Calculated properties

Crystal & System & Method & Remark & Result \\
\hline
an O vacancy with added F near the interface of amorphous ZrO2 on amorphous Al2O3 & 0.6 Å into the amorphous ZrO2 from interface 1 & DFT-HSE06 & one site in one model; a lower structure may be missing; not checked against measurements & dissociation energy for release of a free F atom, EF = E_VBM of a-ZrO2 2.19 eV; binding energy of F relative to a free F atom (positive if bound), Fermi level at midgap of amorphous ZrO2 4.72 eV \\
nitrogen dangling bond with two Si neighbours and one Ga neighbour plus an added F atom, near the interface of Si3N4 grown on the polar faces of GaN & 1.4 Å into the amorphous Si3N4 from interface 1, the Ga face, (0001), of GaN against Si3N4 & DFT-HSE06 & one site in one model; the site was built around H, so may be tight; a lower structure may be missing; not checked against measurements & binding energy with respect to free atomic fluorine for a mid-gap Fermi level in GaN (positive means favourable) 1.22 eV; energy gain on capture of a neutral F atom from vacuum (Fermi level at the GaN conduction-band minimum, positive if exothermic) -0.39 eV \\